Formula, Symmetry, System, Method, Remark, Result
strontium platinum oxide SrPtO3, No. 186, in the unit cell of SrNiO3, DD-PBE0, -, calculated bandgap energy 2.17 eV
AlGa3NAs3, No. 25, -, HSE, -, calculated bandgap energy 0.80 eV
Sn4HfS6Se4, No. 156, "(0001) biaxial strain, ε = -0.75%", PET-OMat-S+D3(BJ) (machine-learned potential), -, lowest ω_opt(Γ) (< 0 if imaginary) 14.15 cm-1
intermetallic LuScZnIn, No. 139, "(110) biaxial strain, ε = +3%", LDA+SOC, -, DOS within ~0.2 eV of EF 0.799 states/eV per atom
Cs4H2ClBr, No. 10, at a pressure of 6 GPa, LAK, -, V/N 29.6 Å3/atom
lanthanum lutetium cobalt silicide LaLuCo2Si2, No. 74, "+2.4% uniaxial deformation along [100], cell otherwise fixed", PET-OMat-S (machine-learned potential), doubtful: it relaxed to a cell whose proportions differ from the given one's by over 8%, lowest ω_opt(Γ) (< 0 if imaginary) 81.62 cm-1
K3YV2O8, P-3m1, -, DSH, -, "calculated direct gap Eg,dir 7.416 eV"
CdGe2I6, No. 12, -, rVV10, -, lowest ω_opt(Γ) (< 0 if imaginary) 34.55 cm-1
YSc3In2N6, P3m1, -, GGA-PBEsol, -, hole effective mass (harmonic mean over directions) 0.408 m_0; Hill-averaged shear modulus GH 123.9 GPa; Young's modulus (Voigt–Reuss–Hill average) 306.2 GPa; c11 374.3 GPa; c12 109.2 GPa
intermetallic SrMgAg5, No. 119, -, r²SCAN+D4, doubtful, DOS within ~0.2 eV of EF 0.390 states/eV per atom
yttrium zinc silicide YZn2Si2, No. 12, -, GGA-PBEsol, -, lowest ω_opt(Γ) (< 0 if imaginary) 100.0 cm-1; electron-phonon coupling constant λ 0.491; electron mean free path at 300 K 7.580 nm
intermetallic MgLa2, No. 63, -, rev-vdW-DF2, -, V/N 34.1 Å3/atom